Computed values

Within HSE06 (partly with r2SCAN force constants) + T-matrix and Boltzmann transport, Pt(i) in 4H-SiC in P63mc, no. 186 (4H polytype, neutral, averaged over directions) (remark: the same calculation in r2SCAN missed its lab check; from a small supercell, whose images affect the defect strongly) is found to have a lattice thermal conductivity at 300 K (1e17 defects/cm³) of 464 W/(m K), a lattice thermal conductivity at 300 K (1e18 defects/cm³) of 417 W/(m K), a lattice thermal conductivity at 300 K (1e19 defects/cm³) of 270 W/(m K) and a lattice thermal conductivity at 300 K (1e20 defects/cm³) of 98.6 W/(m K).
F(i) in alpha-Al2O3 in R-3c, no. 167 (charge +1, no free-carrier scattering, 1e20 defects/cm³, averaged over directions) was studied in PBEsol (partly with r2SCAN force constants) + T-matrix and Boltzmann transport (remark: the same calculation in r2SCAN missed its lab check on dopants that give free carriers; the defect's scattering is probably a little low; may not be converged in the phonon mesh), where its lattice thermal conductivity at 300 K (with only the defect's force-constant change, as if it had no mass) equals 28.5 W/(m K).
Within r2SCAN + T-matrix and Boltzmann transport, P(Si) in β-Si3N4 in P63/m, no. 176 (charge -3, P relaxed off the site, like an interstitial beside a vacancy, no free-carrier scattering, 1e20 defects/cm³, averaged over directions) (remark: this method missed its lab check on dopants that give free carriers; the defect's scattering is probably a little low; may not be converged in the phonon mesh; this method makes the pure crystal's conductivity far too high) is found to have a lattice thermal conductivity at 300 K (with only the defect's force-constant change) of 85.7 W/(m K).
Within PBEsol (partly with r2SCAN force constants) + T-matrix and Boltzmann transport, Na on In's site in ZnInGaO4 in R3m (ordered model, neutral, averaged over directions) (remark: the same calculation in r2SCAN missed its lab check; the real, disordered material conducts heat much less well) is found to have a lattice thermal conductivity at 300 K (1e17 defects/cm³) of 22.7 W/(m K), a lattice thermal conductivity at 300 K (1e18 defects/cm³) of 22.6 W/(m K), a lattice thermal conductivity at 300 K (1e19 defects/cm³) of 21.2 W/(m K), a lattice thermal conductivity at 300 K (1e20 defects/cm³) of 15.1 W/(m K) and a lattice thermal conductivity at 300 K (1e21 defects/cm³) of 6.88 W/(m K).
Na on Ga's site in β-Ga2O3 in C2/m (octahedral Ga site, neutral, 1e20 defects/cm³, averaged over directions) was studied in r2SCAN + T-matrix and Boltzmann transport (remark: this method missed its lab check; rough, as an atom is too loosely held to be harmonic), where its lattice thermal conductivity at 300 K (free paths limited by boundaries to 20 nm) equals 4.88 W/(m K), its lattice thermal conductivity at 300 K (free paths limited by boundaries to 100 nm) equals 7.07 W/(m K) and its lattice thermal conductivity at 300 K (free paths limited by boundaries to 1000 nm) equals 9.15 W/(m K).
Within PBEsol (partly with r2SCAN force constants) + T-matrix and Boltzmann transport, interstitial Pt in wurtzite AlN in P63mc (neutral, averaged over directions) (remark: the same calculation in r2SCAN missed its lab check; rough, as it's largely extrapolated to long waves) is found to have a lattice thermal conductivity at 300 K (1e21 defects/cm³) of 15.3 W/(m K).